Computed values

ZrGeO4 (Cmmm), biaxially strained by -0.75% in the (001) plane | revTPSS | theoretical min. direct gap 1.583 eV
Sc2O2S (P-3m1), +1.5% biaxial strain in the (0001) plane | sX-LDA | theoretical min. direct gap 3.565 eV